| Compound | Space group | System | Functional | Remark | Result |
|---|---|---|---|---|---|
| bare Si(100), with buckled dimers (p(2×2)) | - | band of the antisymmetric N-C stretch of CH3 bonded to N (mixed with the rock of CH3 bonded to N; the 2nd highest in wavenumber of 3 such; one mode per cell) at the reacting site after the step HfCp(NMe2)3 → Hf(C5H5)(NMe2)2* + NMe2*, 1.2 nm² cell | r²SCAN+rVV10 | not checked against measurements; the product may have lower forms | out-of-plane IR intensity per cell 8.0 km/mol |
| single Cs atom on freestanding monolayer 1H-MoSe2 with one Mo and three adjacent Se atoms removed from the upper face | - | - | rev-vdW-DF2 on r²SCAN+rVV10 geometries | the same calculation in r2SCAN+rVV10 missed its lab check | binding energy at the most stable site, relative to the free atom (positive = bound) 2.67 eV; ΔE_TS for atom permeation, referenced to the gas-phase atom 1.34 eV; energy at the most stable site relative to an adatom on the pristine sheet -1.20 eV; transition-state energy of through-layer migration, adatom on the pristine layer as reference 2.81 eV |
| reaction Ru(Me-amd)2(CO)* → Ru(Me-amd)2* + CO* on Al/Ru-terminated RuAl(110) | - | Me-amd: N,N'-dimethylacetamidinate | r²SCAN+rVV10//rev-vdW-DF2 | this method puts whole depositions too far uphill; the slab's lower magnetic state isn't used | reaction energy relative to isolated adsorbed species, without coadsorbate interactions -0.74 eV |
| amorphous Ga-Zn oxide (Ga:Zn = 2:1) | - | Ga atom (bonded to 5 O; 3.56 Å from the defect) at an O vacancy holding one H (charge -1; as H on metal; the missing O was bonded to 2 Ga and 1 Zn; nearest metals Ga at 1.4 Å, Zn at 1.8 Å, Ga at 2.2 Å, Ga at 3.1 Å and Ga at 3.2 Å) | r²SCAN | not checked against measurements; a learned potential made the glass; metals trap two of the electrons; without the cell's charged background, about 0.2 eV higher per unit of positive charge; with the core hole its sign may differ | initial-state ΔBE(Ga 1s) vs. the Ga mean in the defect-free film 0.10 eV; ΔE_B(Ga 1s, initial state) with respect to the same site in the defect-free cell 0.02 eV |
| amorphous gallium-zinc oxide (1:1 Ga:Zn) | - | O atom (bonded to 1 Ga and 2 Zn; 3.78 Å from the defect) at an O vacancy (charge +2; the missing O was bonded to 3 Ga; nearest metals Ga at 1.8 Å, Ga at 2.2 Å, Ga at 2.5 Å, Zn at 2.9 Å and Zn at 3.8 Å) | HSE06 on r²SCAN geometries | such values missed their lab check; a learned potential made the glass; includes a lasting rearrangement of the glass | ¹⁷O quadrupole coupling constant (C_Q) 6.03 MHz |
| CH3CHCHC* dissociating to CH2CHCHC* + H* on Al/Cu-terminated θ-CuAl2(101) | - | - | harmonic transition-state theory on RPBE//rev-vdW-DF2 | - | log₁₀ of the forward rate constant k_f (s⁻¹) at 200 °C 0.0; log₁₀ of the forward rate constant k_f (s⁻¹) at 300 °C 2.2; log₁₀ of the forward rate constant k_f (s⁻¹) at 400 °C 3.8 |
| β-Si3N4(0001) with surface densities of 6.0 nm⁻² for NH2 and 6.0 nm⁻² for NH | - | band of the rock of NH2 bonded to Si (mixed with the Si-N stretch of NH2 bonded to Si; the higher in wavenumber of 2 such; 4 modes per cell) at the reacting site after the step N-H* + MoF6 → N-MoF5* + HF, 1.5 nm² surface cell | rev-vdW-DF2 | not checked against measurements; other bonds also changed, which the equation doesn't show; the product may have lower forms | out-of-plane IR intensity per cell 23 km/mol |
| aqueous Mo-O scission with H3PO4 as the etching species (MoO2(OH)-OMoO2OH cluster for MoO3) | - | 1 more explicit water molecule(s), etchant 1 M, mechanism in which the metal first takes up the new group | ωB97M-V/C-PCM//B3LYP-D4 | this method missed its lab check; the metal has fewer neighbors than in many solids, so may react far more easily than its film; the metal may hold too few waters; ωB97M-V's barriers on metals are below measured ones; forms with a further bridge, which can be much lower, were left out | Gibbs free energy barrier at 25 °C (largest rise from the reactants or any preceding minimum) 48.3 kJ/mol; decadic logarithm of the Eyring–Polanyi rate per bond in s⁻¹ at 25 °C with etchant at 1 mol dm⁻³ 4.3 |
| amorphous In-Ga-Zn oxide (In:Ga:Zn = 1:3:2) | - | O atom (bonded to 2 In and 1 Ga; 3.62 Å from the defect) at interstitial H (charge +1; as a hydroxyl; nearest metals Ga at 2.3 Å, Zn at 2.4 Å, Zn at 2.4 Å, Ga at 2.7 Å and Zn at 2.7 Å) | r²SCAN | such values missed their lab check; a learned potential made the glass | ¹⁷O quadrupole coupling constant (C_Q) 3.80 MHz; asymmetry parameter of the nuclear quadrupole interaction 0.37 |
| single Mo atom adsorbed on the Pt(111) surface at 1/4 ML N coverage | - | - | RPBE | the same calculation in r2SCAN+rVV10 missed its lab check on metal adatoms; the adatom is metastable, as it's lower once it enters or rearranges the surface; the added element's arrangement is assumed | E_b of the adatom relative to the free atom (negative = bound) -4.813 eV |
| Si diffusion along the Σ5 (310)[001] symmetric tilt grain boundary in fcc Rh | - | - | PBEsol | the same calculation in r2SCAN missed its lab check; may depend on the cell's width | activation energy Q for diffusion parallel to [001], incl. any defect formation 1.76 eV; activation energy Q for diffusion parallel to [1-30], incl. any defect formation 2.10 eV; activation energy difference relative to bulk diffusion, along the easiest direction -1.48 eV; ΔQ + E_seg for the direction of lowest activation energy, with ΔQ = Q_gb − Q_bulk -2.19 eV |
| Ruddlesden-Popper Sr4Ti3O10 with Sr-site Ba substitution (x = 1/2 per formula unit) | - | stress-free, space group Amm2, the ideal Ruddlesden-Popper cell's axes a ≤ b | PBEsol | not checked against measurements; includes local shifts around the defects | mean polar off-centring of titanium along the a axis 0.000 Å; average polar displacement of Ti along b 0.000 Å; average Ti polar off-centering along c 0.002 Å; point-charge polarization with formal ionic charges 0.5 μC/cm² |
| monoclinic zirconium oxide | - | Y substituting for Zr complexed with Nb substituting for Zr, charge -1, spin 1/2, about C1 symmetry, nucleus: O with 1 Nb at 2.02 Å and 2 Zr at 2.09 to 2.14 Å, 2.02 Å from the atom with the most spin | PBEsol on HSE06 geometries | - | isotropic ¹⁷O HFCC 3.88 MHz; axial component of the ¹⁷O hyperfine tensor, (A∥ − A_iso)/2 -3.06 MHz; eQV_zz/h at the ¹⁷O nucleus -1.38 MHz; integrated spin magnetization in the atom's Voronoi volume 0.030 electrons |
| gaseous MnCp(CO)(OH2) | - | name: aqua(carbonyl)(cyclopentadienyl)manganese | ωB97X-D3(BJ) | a ground state's spin is unsure | zero point energy (ZPE) 3.110 eV |
| IrCp(CO)2 adsorbed on Ir(111) precovered with 1.9 (Cp) per nm² | - | supercell area of 1.61 nm² | rev-vdW-DF2 | an adsorbate's ring lies on the surface, and has nearly left its metal; the layer has a lower arrangement that the search missed | sum of net atomic Bader charges over the adsorbate -0.55 e; ΔΦ (after minus before adsorption) 0.28 eV; highest unscaled harmonic adsorbate frequency ω_max 3066 1/cm |
| gaseous Si(NMe2)(OMe)3 | - | name: (dimethylamino)trimethoxysilane | G0W0@ωB97X-D3(BJ)//ωB97X-D3(BJ) | not checked against measurements | binding energy of occupied level 15 counted down from the HOMO, degenerate levels counted once 20.6 eV; binding energy of occupied level 16 counted down from the HOMO, degenerate levels counted once 22.3 eV; binding energy of occupied level 17 counted down from the HOMO, degenerate levels counted once 22.9 eV; binding energy of occupied level 18 counted down from the HOMO, degenerate levels counted once 27.7 eV; binding energy of occupied level 19 counted down from the HOMO, degenerate levels counted once 30.8 eV; binding energy of occupied level 20 counted down from the HOMO, degenerate levels counted once 31.6 eV |
| a free-standing (101) film of 5 cation layers cut from tetragonal (P42/nmc) HfO2 | - | indexed on a 3.6 × 3.6 × 5.2 Å cell, with 4 × (O replaced by 2 F) on each face per 45 Å² cell | r²SCAN+rVV10 | not checked against measurements; it may have no barrier to the lower form; only metastable; the k-mesh can miss a band edge | ionisation energy (mean of both faces) 8.40 eV; E_ea averaged over the two sides 3.56 eV |
| aqueous cleavage of the Si-C bond of SiF3-CH2SiH3 (a cluster model of SiC or SiCO) by F⁻ with NH4⁺ | - | associative reaction path, 1 M etchant as a preformed complex, 3 added explicit waters | ωB97M-V/SMD//B3LYP-D4 | this method missed its lab check | ΔG‡(25 °C, largest rise from reactants or any earlier minimum, incl. off-path) 121.4 kJ/mol; per-bond log10 TST rate (rate in s⁻¹) for 1 M preassociated etchant at T = 25 °C -8.5 |
| HfZrO4 (hafnium zirconate) | Pc, no. 7 | Y substituting for Hf complexed with F substituting for O, alloy with ordered site occupancies, energetically preferred defect structure taken separately for each charge | DD-r²SCAN | its two charges lie on unlike sites or axes; not checked against measurements | transition level ε(2-/0) measured from the VBM 5.83 eV; ∂(ε(0/-2) − E_VBM)/∂P 15 meV/GPa; d[E_C − ε(0/-2)]/dP -2 meV/GPa |
| gaseous NO2 | - | name: nitrogen dioxide | binary-encounter-Bethe (BEB) theory on G0W0 levels//ωB97X-D3(BJ) | not checked against measurements | position of the maximum in the electron ionisation cross-section 104 eV |
| a bilayer of ZrSSe (S-Zr-Se from the bottom) on ZrS2 in AbC BaC stacking | - | sites lettered from the bottom, anions in capitals, strained to a common lattice | optB86b-vdW | not checked against measurements | calculated E_gap 0.45 eV |
| amorphous indium-zinc oxide (2:1 In:Zn) | - | In atom (bonded to 4 O at 2.05 to 2.12 Å), pristine, quenched model 8 | r²SCAN | such values missed their lab check, which had only other elements; a learned potential made the glass | ¹¹⁵In NMR quadrupolar coupling parameter C_Q 227 MHz; asymmetry parameter of the nuclear quadrupole interaction 0.62 |
| amorphous indium-gallium oxide (3:1 In:Ga) | - | In atom (bonded to 5 O; 3.87 Å from the defect) at interstitial H (charge -1; as H on metal; nearest metals Ga at 1.7 Å, In at 2.0 Å, Ga at 2.6 Å, In at 3.6 Å and Ga at 3.7 Å) | HSE06 on r²SCAN geometries | such values missed their lab check, which had only other elements; a learned potential made the glass; usually not the lowest form at this charge; the sign means little, as η is near 1 | ¹¹⁵In NMR quadrupolar coupling parameter C_Q 113 MHz |
| ZnO in the sodium chloride structure with Li occupying 8.33% of the cation positions and 4.17% of the O positions left vacant to balance the charge | - | fully relaxed Zn44Li4O46 supercell, one special quasi-random structure | r²SCAN+rVV10 | - | effective number of nearest neighbors of Zn 5.7; mean bond distance of Zn to its bonded neighbours 2.105 Å; effective number of nearest neighbors of Li 5.7; mean bond distance of Li to its bonded neighbours 2.174 Å; effective number of nearest neighbors of O 5.8; mean bond distance of O to its bonded neighbours 2.110 Å |